DFT results

Calculations on the F-43m phase of GaAs with Sn-for-As substitution at 6.25% of the As positions (doping level 1.4×10²¹ cm⁻³) (periodically repeated neutral dopants, lattice constants fixed at the undoped r2SCAN values, no SOC) with HSE06 on r2SCAN geometries (remark: not checked against measurements) yield a hole–dopant scattering potential (rms matrix element × cell volume) for states 0.78 Å⁻¹ apart and 0.29 eV from the band edge of 190 eV Å³.
With LAK on r2SCAN geometries, we obtain for heavily doped AlSb (F-43m) with 3.12% substitution of Al by Zn ([Zn] = 5.4×10²⁰ cm⁻³) (periodic dopant array, charge state q = 0, cell fixed to the undoped r2SCAN+rVV10 lattice, no SOC) (remark: not checked against measurements) a hole–dopant scattering potential (rms matrix element × cell volume) for states 0.51 Å⁻¹ apart and 0.21 eV from the band edge of 69 eV Å³.